Simulation summary

Formula; Symmetry; Functional; Result
Cu2GaSr; P63/mmc; r²SCAN; "Cu 3d orbital occupancy per atom 9.8; mean energy of the filled copper 3d states measured from the Fermi level -3.23 eV; Ga 4s orbital occupancy per atom 1.4; mean energy of the filled gallium 4s states measured from the Fermi level -6.75 eV; Ga 4p orbital occupancy per atom 3.2; mean energy of the filled gallium 4p states measured from the Fermi level -2.50 eV"
C12H12Ag2N8Zn; P-421c; r2SCAN+rVV10; "Ag 4d orbital occupancy per atom 9.7; occupied Ag 4d band center relative to the valence band maximum -2.98 eV; Zn 3d orbital occupancy per atom 9.9; occupied Zn 3d band center relative to the valence band maximum -5.34 eV; C 2p orbital occupancy per atom 2.7; occupied C 2p band center relative to the valence band maximum -5.23 eV"
LaZnAl3; I-4m2; r²SCAN; "La 5d orbital occupancy per atom 2.4; mean energy of the filled lanthanum 5d states measured from the Fermi level -2.47 eV; La 4f orbital occupancy per atom 0.2; mean energy of the filled lanthanum 4f states measured from the Fermi level -1.60 eV; Zn 3d orbital occupancy per atom 9.9; mean energy of the filled zinc 3d states measured from the Fermi level -7.87 eV"
Ca3PdSn3; C2/m; r²SCAN; "Pd 4d orbital occupancy per atom 9.4; mean energy of the filled palladium 4d states measured from the Fermi level -3.06 eV; Sn 5s orbital occupancy per atom 1.6; mean energy of the filled tin 5s states measured from the Fermi level -7.33 eV; Sn 5p orbital occupancy per atom 3.5; mean energy of the filled tin 5p states measured from the Fermi level -2.12 eV"
KInCl4; Pnna; r2SCAN+rVV10; "K 3p orbital occupancy per atom 6.0; occupied K 3p band center relative to the valence band maximum -10.85 eV; In 5s orbital occupancy per atom 0.8; occupied In 5s band center relative to the valence band maximum -5.77 eV; In 5p orbital occupancy per atom 1.4; Cl 3p orbital occupancy per atom 5.5"
Ag3In4La2Mg; P-4m2; r²SCAN; "La 5d orbital occupancy per atom 2.1; mean energy of the filled lanthanum 5d states measured from the Fermi level -1.73 eV; La 4f orbital occupancy per atom 0.1; mean energy of the filled lanthanum 4f states measured from the Fermi level -1.18 eV; Ag 4d orbital occupancy per atom 9.7; mean energy of the filled silver 4d states measured from the Fermi level -5.07 eV"
Br6GeTlY; P312; r2SCAN+rVV10; "Ge 4p orbital occupancy per atom 1.6; Br 4p orbital occupancy per atom 5.3; occupied Br 4p band center relative to the valence band maximum -2.19 eV"
Nd(OH)2Cl; P21/m; r²SCAN; "Nd 5d orbital occupancy per atom 1.2; occupied Nd 5d band center relative to the valence band maximum -2.39 eV; O 2p orbital occupancy per atom 4.9; occupied O 2p band center relative to the valence band maximum -2.34 eV; H 1s orbital occupancy per atom 0.3; occupied H 1s band center relative to the valence band maximum -5.08 eV"
Fe3Rh5; Cmmm; r²SCAN; "Fe 3d orbital occupancy per atom 6.4; mean energy of the filled iron 3d states measured from the Fermi level -3.63 eV; Rh 4d orbital occupancy per atom 8.3; mean energy of the filled rhodium 4d states measured from the Fermi level -2.73 eV"
TiW; Cmmm; r²SCAN; "Ti 3d orbital occupancy per atom 2.9; mean energy of the filled titanium 3d states measured from the Fermi level -1.46 eV; W 5d orbital occupancy per atom 5.1; mean energy of the filled tungsten 5d states measured from the Fermi level -2.05 eV"
NdPd2Ge; Pnma; r²SCAN; "Nd 5d orbital occupancy per atom 2.1; mean energy of the filled neodymium 5d states measured from the Fermi level -2.77 eV; Pd 4d orbital occupancy per atom 9.3; mean energy of the filled palladium 4d states measured from the Fermi level -3.44 eV; Ge 4s orbital occupancy per atom 1.4; mean energy of the filled germanium 4s states measured from the Fermi level -9.28 eV"
ClHgO4Re; C2/m; r2SCAN+rVV10; "Hg 5d orbital occupancy per atom 9.9; occupied Hg 5d band center relative to the valence band maximum -4.72 eV; Re 5d orbital occupancy per atom 3.8; occupied Re 5d band center relative to the valence band maximum -4.61 eV; O 2p orbital occupancy per atom 4.7; occupied O 2p band center relative to the valence band maximum -2.53 eV"
Al9Ni3Zr2; C2/c; r²SCAN; "Zr 4d orbital occupancy per atom 3.4; mean energy of the filled zirconium 4d states measured from the Fermi level -2.48 eV; Ni 3d orbital occupancy per atom 8.9; mean energy of the filled nickel 3d states measured from the Fermi level -2.99 eV; Al 3p orbital occupancy per atom 2.2; mean energy of the filled aluminum 3p states measured from the Fermi level -4.33 eV"
AlCo2Lu2; Immm; r²SCAN; "Lu 5d orbital occupancy per atom 2.2; mean energy of the filled lutetium 5d states measured from the Fermi level -2.33 eV; Lu 4f orbital occupancy per atom 14; mean energy of the filled lutetium 4f states measured from the Fermi level -4.56 eV; Co 3d orbital occupancy per atom 7.9; mean energy of the filled cobalt 3d states measured from the Fermi level -1.90 eV"
Ni4Pt5; C2/m; r²SCAN; "Ni 3d orbital occupancy per atom 8.7; mean energy of the filled nickel 3d states measured from the Fermi level -2.11 eV; Pt 5d orbital occupancy per atom 9.0; mean energy of the filled platinum 5d states measured from the Fermi level -3.72 eV"
CH6Cl3HgN; P32; r2SCAN+rVV10; "N 2p orbital occupancy per atom 4.1; occupied N 2p band center relative to the valence band maximum -7.33 eV; H 1s orbital occupancy per atom 0.6; occupied H 1s band center relative to the valence band maximum -6.15 eV; Hg 5d orbital occupancy per atom 9.9; occupied Hg 5d band center relative to the valence band maximum -5.30 eV"
Ir2RuV; Ama2; r²SCAN; "V 3d orbital occupancy per atom 3.9; mean energy of the filled vanadium 3d states measured from the Fermi level -2.13 eV; Ru 4d orbital occupancy per atom 7.2; mean energy of the filled ruthenium 4d states measured from the Fermi level -2.92 eV; Ir 5d orbital occupancy per atom 7.8; mean energy of the filled iridium 5d states measured from the Fermi level -3.69 eV"
TiNbPt2; Cmmm; r²SCAN; "Ti 3d orbital occupancy per atom 2.8; mean energy of the filled titanium 3d states measured from the Fermi level -2.02 eV; Nb 4d orbital occupancy per atom 4.3; mean energy of the filled niobium 4d states measured from the Fermi level -2.64 eV; Pt 5d orbital occupancy per atom 8.8; mean energy of the filled platinum 5d states measured from the Fermi level -4.20 eV"
Tl2CaUSe4; P2/m; r2SCAN+rVV10; "Tl 6s orbital occupancy per atom 1.9; occupied Tl 6s band center relative to the valence band maximum -4.91 eV; Tl 6p orbital occupancy per atom 0.9; U 6d orbital occupancy per atom 2.4; U 5f orbital occupancy per atom 2.9; occupied U 5f band center relative to the valence band maximum -0.87 eV"
C10H11BrO; P21; r2SCAN+rVV10; "C 2p orbital occupancy per atom 2.9; occupied C 2p band center relative to the valence band maximum -4.34 eV; H 1s orbital occupancy per atom 0.7; occupied H 1s band center relative to the valence band maximum -5.11 eV; O 2p orbital occupancy per atom 4.8; occupied O 2p band center relative to the valence band maximum -3.61 eV"
TiNbMn; I4mm; r²SCAN; "Ti 3d orbital occupancy per atom 2.9; mean energy of the filled titanium 3d states measured from the Fermi level -1.56 eV; Nb 4d orbital occupancy per atom 4.4; mean energy of the filled niobium 4d states measured from the Fermi level -2.09 eV; Mn 3d orbital occupancy per atom 6.0; mean energy of the filled manganese 3d states measured from the Fermi level -1.55 eV"
gruzdevite (Cu6Hg3S12Sb4); -; r²SCAN; "Cu 3d orbital occupancy per atom 9.7; occupied Cu 3d band center relative to the valence band maximum -2.06 eV; Hg 5d orbital occupancy per atom 10; occupied Hg 5d band center relative to the valence band maximum -7.52 eV; Sb 5s orbital occupancy per atom 1.8; occupied Sb 5s band center relative to the valence band maximum -9.53 eV"
As4Na2Ra; C2/c; r2SCAN+rVV10; "As 4s orbital occupancy per atom 1.7; occupied As 4s band center relative to the valence band maximum -10.81 eV; As 4p orbital occupancy per atom 3.9; occupied As 4p band center relative to the valence band maximum -2.92 eV"
Li2ReH9; Cm; r²SCAN; "Re 5d orbital occupancy per atom 6.1; occupied Re 5d band center relative to the valence band maximum -1.76 eV; H 1s orbital occupancy per atom 1.2; occupied H 1s band center relative to the valence band maximum -1.90 eV"